DFT results

With HSE06, we obtain for SrAcO<sub>2</sub>I [I4mm] a theoretical band gap E<sub>g</sub> of 4.40 eV.